Simulation summary

crystal & space group & functional & result & experimental value \\
\hline
LiInW2O8 (lithium indium tungstate) & C2/c, monoclinic & r²SCAN & density 7.41 g/cc; E_hull (compound itself excluded from the hull) -37 meV/atom; cohesion energy 5.82 eV atom⁻¹ & density 7.42 g/cm³ (X-ray density, X-ray diffraction) \\
AlGeSe3 & P-31m & DD-r2SCANH with spin-orbit coupling & computed band-gap energy 2.35 eV & - \\